[HSE06 hybrid DFT] hexagonal Bi2Ge2Te5 (P-3m1): calculated direct gap E_g^dir = 1.09 eV
[r2SCAN meta-GGA] Ti8CN7 (Fm-3m): E_f = -1.8 eV/atom
[Boltzmann equation in the hybrid HSE06, with Y's mass set to 27] YBO3 (Cmcm), temperature: 300, mass of: Y, mass: 27.0: average lattice thermal conductivity at 300 K from the Boltzmann transport equation (HSE06, mass of one element changed) = 9.75 W/mK, κ_L along the highest-κ_L direction with one element's mass modified (BTE, HSE06, 300 K) = 12.48 W/mK, smallest principal value of the HSE06 BTE lattice thermal conductivity tensor at 300 K with the mass of one element artificially altered = 7.57 W/mK, ratio of maximum to minimum directional lattice thermal conductivity at 300 K from the Boltzmann transport equation with HSE06 and a modified atomic mass for one element = 1.65, HSE06-BTE mean phonon thermal conductivity κ_ph at 300 K with no isotope disorder and the mass of one element substituted = 9.79 W/mK, HSE06-BTE average phonon linewidth normalized by frequency at 300 K with mass substitution on one element = 1.46 %
[HISS] Be2 Mg1 Se3 (Cc, monoclinic): band gap calculated with HISS = 3.92 eV, calculated E_g^dir − E_g (HISS) = 0.32 eV
[r2SCAN, with independent particles] Pd2 Sn7 Sr3 (Cmmm, orthorhombic): imaginary part of the film's refractive index at 193 nm = 1.75, refractive index n of the film at 193 nm = 1.09
[BSE on r2SCAN] C1 N2 O4 Pr2 Si1 (P-1, triclinic): O K-edge XLD = 2.95 Mb, BSE core-exciton binding energy of the first O K-edge peak = -0.5 eV
[r2SCAN meta-GGA] C1 Mo2 Si2 Th1 (P4/mmm, tetragonal): E_f = -0.5 eV/atom
[HSE06 hybrid DFT] CNAS (Ca3Al3NbSi2O14): magnetization M = 0.0 μ_B/atom